First-principles data

## Fe-Ni compound Fe₈Ni (I4/mmm, no. 139)
r2SCAN results
a: 8.559 Å
lattice parameter c: 2.854 Å
density: 8.028 g/cc
average nearest-neighbor distance ⟨dNN⟩: 2.470 Å
min. internuclear distance: 2.470 Å

## Ni8Te (I4/mmm)
r2SCAN results
a: 7.574 Å
lattice parameter c: 3.612 Å
density: 9.571 g/cc
average nearest-neighbor distance ⟨dNN⟩: 2.449 Å
min. internuclear distance: 2.411 Å

## Ga₂B₃P₅ (Imm2, no. 44)
r2SCAN results
a: 3.437 Å
lattice parameter b: 17.56 Å
lattice parameter c: 4.876 Å

## half-Heusler CePtBi
PBEsol results
a: 6.763 Å
density: 11.69 g/cc
average nearest-neighbor distance ⟨dNN⟩: 2.928 Å
min. internuclear distance: 2.928 Å

## barium bismuth oxide Ba₂Bi₂O₇ (Imma, no. 74)
r2SCAN results
a: 8.012 Å
lattice parameter b: 11.04 Å
lattice parameter c: 8.174 Å

## ordered Sn₀.₁Ge₀.₃Si₀.₆ (I4̄m2, no. 119)
r2SCAN results
a: 3.969 Å
lattice parameter c: 28.12 Å

## Zr2TiNbN4 (P4mm), O substituting for N (next to 4 Nb, 1 Ti and 1 Zr), 1 in 16
r2SCAN results
a: 3.167 Å
lattice parameter c: 8.935 Å
average of the 6 shortest interatomic distances from the doping site: 2.313 Å
relative change in mean atomic volume: 0.223 %

## barium aluminum sulfide BaAl₂S₄ (P4/nbm, no. 125)
HSE06 results
a: 7.812 Å
lattice parameter c: 5.913 Å
density: 2.940 g/cc
average nearest-neighbor distance ⟨dNN⟩: 2.405 Å
min. internuclear distance: 2.253 Å

## Mg₂ZnBN₃ (P6₃/mmc, no. 194)
r2SCAN results
a: 3.444 Å
lattice parameter c: 16.48 Å

## LaFeGe2 (P21/m)
r2SCAN results
a: 4.450 Å
lattice parameter b: 4.293 Å
lattice parameter c: 8.332 Å
density: 7.327 g/cc
average nearest-neighbor distance ⟨dNN⟩: 2.515 Å
mean interatomic distance between germanium and its 3 nearest neighbouring atoms: 2.485 Å

## ThCr2Si2-type GdIr₂Si₂, As substitutional on Si (AsSi), 1 of 10 replaced
PBEsol results
remark: not the ground state
a: 4.048 Å
lattice parameter c: 9.998 Å
average of the 5 shortest interatomic distances from the doping site: 2.469 Å
relative change in mean atomic volume: 0.526 %

## ZrNi2Si2 (I4/mmm), Re substituting for Ni, 1 in 10
r2SCAN results
a: 3.774 Å
lattice parameter c: 9.718 Å
average of the 4 shortest interatomic distances from the doping site: 2.352 Å
relative change in mean atomic volume: 2.062 %